Simulation summary

cubic C [#227], complex formed by a C interstitial and Ge on a lattice site, charge +1, spin 1/2, about C1 symmetry, nucleus: C with 3 C at 1.30 to 1.39 Å, part of the defect, 1.3 Å from the atom with the most spin by DD-PBE0 on HSE06 geometries -> isotropic ¹³C hyperfine coupling a 0.30 MHz, axial ¹³C hyperfine coupling b (A∥ = a + 2b) 18.2 MHz, net spin on the atom (in its Voronoi cell) 0.153 electrons